Calculated properties

CrTaS₄ [P-6m2, hexagonal] by rev-vdW-DF2 -> density of states within about 0.2 eV of the Fermi level 0.427 states/eV per atom, shear modulus (Hill average) 31.49 GPa, Young's modulus (Hill average) 79.34 GPa, elastic constant C11 194.9 GPa, elastic constant C12 61.53 GPa, elastic constant C13 9.17 GPa
InGaAs₂ [Pmn2₁, orthorhombic] by DFT-r2SCAN -> density 5.447 g/cm³, mean distance to the nearest neighbour 2.495 Å, lattice constant a 4.156 Å, lattice constant b 8.349 Å, lattice constant c 5.875 Å, mean distance from the As site to its 4 nearest neighbours 2.551 Å
Pb₂HgTe₃ [Immm, orthorhombic] by DFT (LDA) -> calculated band gap 0.0 eV
HfZr₃Se₈ [C2/m, monoclinic], +3.6% shear strain between [100] and [010] by DFT-PBEsol -> density of states within about 0.4 eV of the Fermi level 0.341 states/eV per atom, energy relative to the unstrained cell 6.733 meV/atom, shear stress 2.755 GPa
IrNi2 [I4/mcm] by DFT-PBE -> energy of formation 0.4 eV/atom
MgZn₃O₄ [P3m1, trigonal], -1% uniaxial strain along [0001] by DFT-PBEsol -> lattice constant a 3.262 Å, lattice constant c 10.26 Å, density 4.996 g/cm³, mean distance to the nearest neighbour 1.972 Å, shortest distance from O to its first shell of neighbours 1.961 Å, longest distance from O to its first shell of neighbours 1.985 Å
InGaAlAs₃ [Imm2, orthorhombic] by DFT-PBE (remark: doubtful: the gap is so narrow that the bands may be inverted) -> hole mass (harmonic mean over directions) 0.050 m_e
ZnTiO₃ [C2/m, monoclinic] by MACE-MPA-0 (machine-learned potential) -> bulk modulus 110 GPa
CuPt-ordered GaAlAs2 [R3m], at 1 GPa by HSE06@PBE -> calculated smallest direct gap 1.482 eV
Cu₂InAlO₄ [P-3m1, trigonal], +0.8% biaxial strain in the (0001) plane by RPBE (remark: doubtful) -> hole mass (harmonic mean over directions) 3.238 m_e
Al₃As₂Sb [P3m1, trigonal], -1.5% uniaxial strain along [0001] by r2SCAN+D3(BJ) -> volume 24 Å³/atom
KBiTe₂ [R-3m, rhombohedral] by DFT-PBE -> mean electron mass 0.15 m_e
InGaP2 [R3m], +2% biaxial strain in the (0001) plane by r2SCAN+D4 -> hole mass (harmonic mean over directions) 0.241 m_e
Rb₂Zn₃GeAs₄ [C222, orthorhombic], -1% biaxial strain in the (001) plane by DFT-PBEsol (remark: doubtful) -> density of states within about 0.2 eV of the Fermi level 0.119 states/eV per atom
MgHgI₄ [P-4m2, tetragonal] by PBE+D3(BJ) -> bulk modulus 13 GPa
WMoO₆ [Imma, orthorhombic], -1.5% biaxial strain in the (001) plane by DFT-r2SCAN (remark: doubtful) -> energy relative to the unstrained cell 8.285 meV/atom